Crystal  Symmetry  Case  Functional  Remark  Result
Sr2FeAuO6  R-3  -  PBEsol  not the ground state  density of states within about 0.2 eV of the Fermi energy 0.253 states/eV per atom; spin polarization around the Fermi energy -22.79 %; maximum local spin moment 2.622 μ_B
cesium hexabromotungstate(IV) (Cs2WBr6)  Fm-3m, No. 225  (1 1 1) surface, 18.3 Å slab  optB88-vdW  -  density of states within about 0.2 eV of the Fermi energy 1.417 states/eV per atom
Ta2NbSi2 (1 0 0)  P4/mbm, No. 127  13.4 Å slab  r²SCAN+rVV10  -  density of states within about 0.2 eV of the Fermi energy 0.548 states/eV per atom
Ti2PtCuAl2  P-6m2, No. 187  -  WC  -  density of states within about 0.2 eV of the Fermi energy 0.866 states/eV per atom
Pd4AuCu  -  (110) film, about 12 Å thick, with Ag for the outermost Au  r2SCAN  -  density of states within about 0.2 eV of the Fermi energy 1.193 states/eV per atom
Y3NiIn3Sn2  P-62m, No. 189  -  vdW-DF2  -  density of states within about 0.2 eV of the Fermi energy 0.578 states/eV per atom
ZrTaC (1 1 0)  C2/m, No. 12  9.1 Å slab  r2SCAN  -  density of states within about 0.2 eV of the Fermi energy 0.659 states/eV per atom
Mn4Co3Ni (1 1 0)  P4/mmm, No. 123  8.0 Å slab  r²SCAN+rVV10  -  density of states within about 0.2 eV of the Fermi energy 0.521 states/eV per atom; maximum local spin moment 3.830 μ_B
FeCo3Pd2 (10-10)  P-3m1, No. 164  4.5 Å slab  HSE06  -  density of states within about 0.2 eV of the Fermi energy 0.363 states/eV per atom; spin polarization around the Fermi energy -40.26 %; maximum local spin moment 3.290 μ_B
SnTiNb2S8  Cm  sheet, 1 layer  r²SCAN+D3(BJ)  -  density of states within about 0.2 eV of the Fermi energy 0.391 states/eV per atom
Mg2PdAu6  C2/m  (010) surface, 5.9 Å film  vdW-DF3-opt1  -  density of states within about 0.2 eV of the Fermi energy 0.412 states/eV per atom
CoPt3  I4/mmm  (100) surface, 7.6 Å film  r2SCAN  -  density of states within about 0.2 eV of the Fermi energy 0.908 states/eV per atom; spin polarization around the Fermi energy -35.14 %; maximum local spin moment 2.318 μ_B
TaNbSi  Fmmm, No. 69  -  HISS+SOC  -  density of states within about 0.2 eV of the Fermi energy 0.305 states/eV per atom
Ti3Nb2Al2 (10-11)  R-3m, No. 166  7.6 Å slab  r2SCAN  -  density of states within about 0.2 eV of the Fermi energy 1.248 states/eV per atom
Mg3Ir2Ag  P4/mmm  (110) surface, 9.0 Å film  optB88-vdW  -  density of states within about 0.2 eV of the Fermi energy 0.477 states/eV per atom
TiBiSe2 (11-20)  P-6m2, No. 187  5.2 Å slab  r2SCAN  -  density of states within about 0.2 eV of the Fermi energy 0.201 states/eV per atom; maximum local spin moment 0.263 μ_B
Au3In4Bi3 (11-20)  P3m1, No. 156  6.7 Å slab  r2SCAN  doubtful  density of states within about 0.2 eV of the Fermi energy 0.241 states/eV per atom
Ag2GeTe3  Imm2  -  PBEsol  -  density of states within about 0.2 eV of the Fermi energy 0.208 states/eV per atom; Hill-averaged shear modulus GH 13.66 GPa; VRH Young's modulus 37.49 GPa; νH 0.372; aggregate compressional wave velocity VP 3.305 km s⁻¹; polycrystalline transverse sound velocity 1.494 km s⁻¹
HfZr2NbS8  C2/m, No. 12  two-dimensional crystal, thickness of 2 layers  LDA  -  density of states within about 0.2 eV of the Fermi energy 0.304 states/eV per atom
Co3Ga2Al2  R-3m, No. 166  -  PBEsol  -  density of states within about 0.2 eV of the Fermi energy 0.716 states/eV per atom
NbPtSi (0 0 1)  Pnma, No. 62  11.0 Å slab  PBEsol  -  density of states within about 0.2 eV of the Fermi energy 0.671 states/eV per atom
MgZrAl  -  (10-10) film, about 14 Å thick (on the ordered crystal's own axes)  HSE06  doubtful: the average over energy may be far from the value at the Fermi level itself, and can even change the other way  density of states within about 0.2 eV of the Fermi energy 0.646 states/eV per atom
calcium digermanide (CaGe2)  -  thin (11-20)-oriented layer, t ≈ 10 Å, outermost Ca atoms replaced with Ba  AM05  -  density of states within about 0.2 eV of the Fermi energy 0.431 states/eV per atom
CsCl-type GdCu (1 1 0)  -  7.3 Å slab  PBEsol  -  density of states within about 0.2 eV of the Fermi energy 1.337 states/eV per atom; spin polarization around the Fermi energy -19.22 %; maximum local spin moment 7.056 μ_B